Computed values

crystal & system & theory & remark & result \\
\hline
pristine (100) surface of TiN & H2 adsorbed on a full inhibitor layer of trichloro(propyl)silane (bound by Si(nPr)Cl3 → SiC3H7Cl2* + Cl*; 1.7 per nm²), 1.78 nm² supercell, gas pressure 10 Pa & transition-state theory on rev-vdW-DF2//r²SCAN+rVV10 & r2SCAN+rVV10 missed its lab check on layers' densities and losses & log10(equilibrium coverage) of the molecularly adsorbed species at 250 °C, as a fraction of sites and with reactions neglected -7.8 \\
amorphous Si3N4 with 4.3 NH2 and 4.3 NH per nm² & reaction N-H* + Ru(acac)2(CO)2 → N-Ru(acac)(CO)2* + Hacac (Ru(acac)2(CO)2 = bis(acetylacetonato)dicarbonylruthenium), 2.33 nm² cell, gas at 10 Pa & transition-state theory on ωB97M-V//r²SCAN+rVV10 & not checked against measurements; its edge-sharing tetrahedra may be unusually reactive; one patch of a glass that a learned potential made; the slab has a lower form & k$_B$ T² d ln k$_{des}$/dT for the gaseous product at 250 °C 1.15 eV; log10 k in s⁻¹ for the product desorption step at 250 °C 8.7 \\
amorphous Ta2O5 with 4.7 OH per nm² & MoCl5 adsorbed on a full inhibitor layer of ethanol (bound by EtOH + OH* → C2H5O* + H2O; 4.7 per nm²), less one molecule per cell,, 1.27 nm² cell & transition-state theory on HSE06-D3(BJ)//r²SCAN+rVV10 & not checked against measurements; it binds more strongly between the inhibitors; one patch of a glass that a learned potential made; rates may be too high at low temperature; the slab has a lower form; with estimated vibrations & base-10 logarithm of the rate constant for desorption of the intact molecule in s⁻¹ at 250 °C 4.7; base-10 logarithm of the rate constant for desorption of the intact molecule in s⁻¹ at 400 °C 7.3; base-10 logarithm of the rate constant for desorption of the intact molecule in s⁻¹ at 550 °C 8.9 \\
pristine W-terminated WC(0001) surface & reaction MoO2Cl2 → MoO2Cl* + Cl* at a full inhibitor layer of aniline (bound by aniline → C6H6N* + ½ H2; 3.4 per nm²), less one molecule per cell,, 0.88 nm² supercell, gas pressure 10 Pa & transition-state theory on r²SCAN+rVV10 & not checked against measurements; an upper limit; the layer has a lower form; with estimated vibrations & log10 of the reactive sticking coefficient at 400 °C 0.0 \\
clean (110) facet of W & reaction [C4H9S]* + W(CO)6 → [C4H9S]W(CO)5* + CO at a full inhibitor layer of butanethiol (bound by BuSH → C4H9S* + ½ H2; 6.1 per nm²), 1.48 nm² of surface per supercell & optB88-vdW//r²SCAN+rVV10 & not checked against measurements; a higher saddle may lie on the way; from a constrained structure, not a true saddle; the true top may be higher & apparent barrier (transition state vs. separated reactants) 3.61 eV; activation barrier relative to the adsorbed state 4.05 eV \\
hydroxylated ZrO$_2$(-111) in the monoclinic phase, with 4.5 bridging OH/nm² & reaction [C2H5O]* + Ru(tmm)(CO)3 → [C2H5O]Ru(tmm)(CO)2* + CO (Ru(tmm)(CO)3 = tricarbonyl(trimethylenemethane)ruthenium) at a full inhibitor layer of ethanol (bound by EtOH + OH* → C2H5O* + H2O; 4.5 per nm²), 1.33 nm² supercell, gas pressure 10 Pa & transition-state theory on r²SCAN+rVV10 & not checked against measurements; an unconfirmed saddle; with estimated vibrations & log10 of the net rate per site in s⁻¹ at 150 °C, for this reaction in the absence of competing ones -22.5; log10 of the net rate per site in s⁻¹ at 250 °C, for this reaction in the absence of competing ones -18.4; log10 of the net rate per site in s⁻¹ at 350 °C, for this reaction in the absence of competing ones -15.5 \\
amorphous SiO$_2$ functionalized with 4.1 Si-CH$_3$ groups per square nanometer & bis(cyclopentadienyl)ruthenium adsorbed, 1.45 nm² of surface per supercell & rev-vdW-DF2//r²SCAN+rVV10 & not checked against measurements; one patch of a glass that a learned potential made; the slab may have a lower form & energy of molecular adsorption, with negative values meaning bound -0.49 eV \\
amorphous HfO$_2$ surface with an OH density of 6.7 nm⁻² & reaction [C2H5S2]* + HfCl4 → Cl* + [C2H5S2]HfCl3 at a full inhibitor layer of 1,2-ethanedithiol (bound by ethanedithiol + OH* → C2H5S2* + H2O; 3.3 per nm²), 1.19 nm² of surface per supercell & r²SCAN+rVV10 & not checked against measurements; an unconfirmed saddle; one patch of a glass that a learned potential made & apparent barrier (transition state vs. separated reactants) -0.60 eV; activation barrier relative to the adsorbed state 0.54 eV \\
clean (111) facet of Rh & reaction [C6H6N]* + Ru(tmm)(CO)3 → [C6H6N]Ru(tmm)(CO)2* + CO (Ru(tmm)(CO)3 = tricarbonyl(trimethylenemethane)ruthenium) at a full inhibitor layer of aniline (bound by aniline → C6H6N* + ½ H2; 3.0 per nm²), less one molecule per cell,, 0.99 nm² of surface per supercell & optB88-vdW//r²SCAN+rVV10 & not checked against measurements; its electronic state is in doubt; r2SCAN+rVV10's magnetism here may be an artefact & ΔE$_{rxn}$ (separated reactants → adsorbed products) -1.52 eV; ΔE$_{rxn}$ (separated reactants → separated products) 0.12 eV \\
Ru(0001), with a full layer of H in fcc hollows & reaction Hf(NMe2)4 → Hf(NMe2)3* + NMe2* (Hf(NMe2)4 = tetrakis(dimethylamido)hafnium), 1.01 nm² cell & r²SCAN+rVV10 & not checked against measurements & ΔE$_{rxn}$ (separated reactants → adsorbed products) -0.68 eV \\
amorphous MoO$_3$ slab with a surface OH density of 4.1 per nm², modeling the native oxide on molybdenum & reaction C4H10O3P* + H2 → BuPO3H2 + H* at a full inhibitor layer of butylphosphonic acid (bound by BuPO3H2 + OH* → PC4H10O3* + H2O; 3.4 per nm²), 1.46 nm² of surface per supercell & HSE06-D3(BJ)//r²SCAN+rVV10 & r2SCAN+rVV10 missed its lab check on layers' densities and losses; one patch of a glass that a learned potential made; the reference surface relaxed to a lower form & ΔE$_{rxn}$ (separated reactants → separated products) 1.79 eV \\
pristine C54-TiSi$_2$(001) & (1-ethyl-1,4-cyclohexadiene)(ethylbenzene)ruthenium adsorbed, 1.57 nm² supercell, gas pressure 10 Pa & transition-state theory on r²SCAN+rVV10 & not checked against measurements; the adsorbed molecule has a nearly broken bond; the slab has a lower form & log10(equilibrium coverage) of the molecularly adsorbed species at 250 °C, as a fraction of sites and with reactions neglected 0.0 \\
clean (111) facet of Cu & (1-ethyl-1,4-cyclohexadiene)(ethylbenzene)ruthenium adsorbed on a full inhibitor layer of acetic acid (bound by AcOH → C2H3O2* + ½ H2; 6.7 per nm²), 1.48 nm² of surface per supercell & rev-vdW-DF2//r²SCAN+rVV10 & not checked against measurements & energy of molecular adsorption, with negative values meaning bound -0.50 eV \\
wurtzite-structure (B4) CoO(0001) with 5.7 bridging OH per nm², standing in for the native oxide of cobalt & reaction C4H9O3P* + H* → C4H10 + O3P* at a full inhibitor layer of butylphosphonic acid (bound by BuPO3H2 → PC4H10O3* + H*; 2.8 per nm²), 1.40 nm² of surface per supercell & transition-state theory on optB88-vdW//r²SCAN+rVV10 & r2SCAN+rVV10 missed its lab check on layers' densities and losses; a product that is written as adsorbed lies loose; other bonds change too; this method nearly closes the oxide's gap & log10 of the backward rate constant (s⁻¹) at 250 °C -3.1; k$_B$ T² d ln k$_{des}$/dT for the gaseous product at 250 °C 0.53 eV; log10 k in s⁻¹ for the product desorption step at 250 °C 11.0 \\
amorphous Al$_2$O$_3$ slab terminated by 7.2 F per nm² & reaction Hf(NMe2)4 → Hf(NMe2)3* + NMe2* (Hf(NMe2)4 = tetrakis(dimethylamido)hafnium) at a full inhibitor layer of aniline (bound by aniline → aniline*; 0.9 per nm²), 1.11 nm² supercell, gas pressure 10 Pa & transition-state theory on r²SCAN+rVV10 & not checked against measurements; from a constrained structure, not a true saddle; in the adsorbed product the ligand only bridges to the surface; no saddle was found; one patch of a glass that a learned potential made; the product can fall back, so it assumes a further step that takes 1 s; the slab has a lower form; with estimated vibrations & log10 of the net rate per site in s⁻¹ at 150 °C, for this reaction in the absence of competing ones 3.7; log10 of the net rate per site in s⁻¹ at 250 °C, for this reaction in the absence of competing ones 1.1; log10 of the net rate per site in s⁻¹ at 350 °C, for this reaction in the absence of competing ones -1.9 \\
OH/H-terminated Si(100)-(2×1) (one of each per dimer, all OH on the same side of the dimer row) & reaction O-H* + Hf(NEtMe)4 → O-Hf(NEtMe)3* + HNEtMe (Hf(NEtMe)4 = tetrakis(ethylmethylamido)hafnium), 1.18 nm² supercell, gas pressure 10 Pa & transition-state theory on HSE06-D3(BJ)//r²SCAN+rVV10 & not checked against measurements; an upper limit & k$_B$ T² d ln k$_{des}$/dT for the gaseous product at 250 °C 0.66 eV; log10 k in s⁻¹ for the product desorption step at 250 °C 13.0 \\